compound & space group & system & theory & remark & result \\
\hline
LaPd2ZnHg & F222 & - & DFT-PBEsol & - & near-Fermi-level density of states (DOS, window half-width ≈ 0.4 eV) 0.506 states/eV per atom; G$_H$ 17.17 GPa; Young's modulus E in the Hill approximation 48.61 GPa; alloy formation enthalpy from the I4/mmm parent compounds LaPd$_2$Zn$_2$ and LaPd$_2$Hg$_2$ 14.73 meV/atom; isotropic Poisson ratio (VRH) 0.416; v$_L$ (polycrystal) 3.424 km/s \\
La$_3$Sn$_4$Bi & I4/mcm, No. 140 & substitutional Pb impurity at the Sn site (Pb$_{\mathrm{Sn}}$), 1 in 16 & r²SCAN+SOC & doubtful: it includes the strain energy of another functional's geometry & substitution energy E$_{sub}$ 0.13 eV \\
V$_2$W$_3$CN$_4$ & Amm2, No. 38 & - & hybrid DFT (HSE06) & - & near-Fermi-level density of states (DOS, window half-width ≈ 0.4 eV) 0.302 states/eV per atom \\
CaAg2In & P63/mmc & - & SevenNet-l3i5 (machine-learned potential) & - & G$_H$ 19.08 GPa; Young's modulus E in the Hill approximation 50.86 GPa; C$_{11}$ 84.95 GPa; C$_{12}$ 49.65 GPa; C$_{13}$ 31.72 GPa; C$_{33}$ 68.54 GPa \\
TaWMo2Se8 & P-6m2 & Bi substituting for Mo, 1 in 6 & r²SCAN+rVV10 & - & substitution energy E$_{sub}$ 4.44 eV \\
La$_2$Ta$_2$O$_5$Se$_2$ (101) & I4/mmm, No. 139 & 12.0 Å film & DFT (r2SCAN) & - & near-Fermi-level density of states (DOS, window half-width ≈ 0.2 eV) 0.375 states/eV per atom \\
V$_4$SbSe$_8$ & I$\bar{4}$m2, No. 119 & neutral H in an interstitial position (H$_{\mathrm{i}}$), 26-atom cell & DFT-PBEsol & - & maximum host-atom displacement Δr$_{max}$ 0.141 Å \\
ScAu$_2$Zn (110) & Fm$\bar{3}$m, No. 225 & 6.9 Å film & optPBE-vdW & - & WF 4.12 eV \\
AlB2-type scandium diboride & P6/mmm, No. 191 & substitutional Sr impurity at the Sc site (Sr$_{\mathrm{Sc}}$), 1 in 8 & r²SCAN+SOC & - & near-Fermi-level density of states (DOS, window half-width ≈ 0.4 eV) 0.283 states/eV per atom \\
Cs2RuCl6 (caesium hexachlororuthenate(IV)) & Fm-3m, no. 225 & (110) surface plane, thickness t = 14.3 Å & r²SCAN+D3(BJ) & doubtful: it includes the strain energy of another functional's geometry & γ$_{surf}$ 0.15 J/m^2 \\
SrPd$_2$In & R$\bar{3}$m, No. 166 & neutral interstitial Sr (Sr$_{\mathrm{i}}$), 32-atom cell, from the pure elements & DFT-PBEsol & - & formation energy E$_f$ 0.93 eV \\
Rb2MgZn2Se4 & C2/m & (010) surface, 6.0 Å film & hybrid DFT (HSE06) & - & γ$_{surf}$ 0.47 J/m^2 \\
Sn$_2$O$_3$ (tin sesquioxide) & C2/m, No. 12 & nanosheet, 1 layer & HISS & - & calculated lowest direct bandgap 3.164 eV; reciprocal of the direction-averaged inverse hole effective mass 0.836 m0 \\
Ca$_2$Mg$_3$La & P4/mmm, No. 123 & - & MS-B86bl & - & near-Fermi-level density of states (DOS, window half-width ≈ 0.4 eV) 0.911 states/eV per atom \\
Y$_8$InSn$_5$ & I$\bar{4}$, No. 82 & neutral Y vacancy defect (Vac$_{\mathrm{Y}}$) (site 1 of 2), 28-atom cell & DFT (r2SCAN) & doubtful: the average over energy may be far from the value at the Fermi level itself, and can even change the other way & near-Fermi-level density of states (DOS, window half-width ≈ 0.4 eV) 0.548 states/eV per atom \\
ordered In$_{0.625}$Ga$_{0.375}$As$_{0.5}$Sb$_{0.5}$ & P1, No. 1 & neutral antisite Ga on the In sublattice (Ga$_{\mathrm{In}}$) (site 2 of 5), 32-atom cell, from the pure elements & MS-PBEl & doubtful: it includes the strain energy of another functional's geometry & formation energy E$_f$ -0.20 eV \\
Ca$_3$Al$_2$Ge$_4$ & C2/m, No. 12 & - & MS-B86bl & doubtful: it includes the strain energy of another functional's geometry & formation energy per atom -0.48 eV/atom \\
MnAu$_5$In & P4/mmm, No. 123 & substitutional Ga impurity at the In site (Ga$_{\mathrm{In}}$), 1 in 4 & PBEsol+DMFT & - & largest paramagnetic-state d-shell local moment at long times 3.959 μ_B; instantaneous d-shell moment (maximum over sites) 4.028 μ_B \\
Ca$_3$FeO & Pm$\bar{3}$m, No. 221 & - & LDA (VWN) & - & net magnetization 0.49 μ_B/atom \\
KH$_3$Cu$_2$P$_2$O$_8$F$_2$ & C2/m, No. 12 & neutral H vacancy defect (Vac$_{\mathrm{H}}$) (1-fold site), 36-atom cell & r²SCANh & doubtful: the moment doesn't fit the electron count, so bands are partly filled on this k-mesh & calculated width of the largest electronic gap close to E$_F$ 2.234 eV; calculated occupied-unoccupied gap 0.000 eV; total magnetic moment per cell 4 μ_B; max. atomic spin moment m$_s$ 0.834 μ_B \\
NaH$_4$O$_2$I & P$\bar{1}$, No. 2 & substitutional Te impurity at the I site (Te$_{\mathrm{I}}$), 1 in 6 & MS0 & - & total magnetic moment per cell 1 μ_B; max. atomic spin moment m$_s$ 0.432 μ_B \\
KNaLi2S2 & P4mm & neutral Li vacancy, 24-atom cell, from the pure elements & hybrid DFT (HSE06) & doubtful: it includes the strain energy of another functional's geometry & formation energy E$_f$ 3.64 eV \\
Ca$_2$Cu$_3$AlGe$_4$ & P$\bar{4}$m2, No. 115 & neutral Ca vacancy defect (Vac$_{\mathrm{Ca}}$), 30-atom cell & DFT (r2SCAN) & - & near-Fermi-level density of states (DOS, window half-width ≈ 0.4 eV) 0.293 states/eV per atom \\
IrNi$_5$ (010) & Amm2, No. 38 & 5.1 Å film & DFT (r2SCAN) & - & net magnetization 0.87 μ_B/atom \\